Simulation summary

| formula | system | theory | remark | segregation energy from interstitial solution in bulk silver to the energetically most favourable site (negative if bound) [eV] |
|---|---|---|---|---|
| O impurity at the Σ5 (210)[001] symmetric tilt grain boundary in face-centered cubic Ag | one segregated atom for every 0.75 nm² of boundary | DFT (r2SCAN) | this method missed its lab check | -0.57 |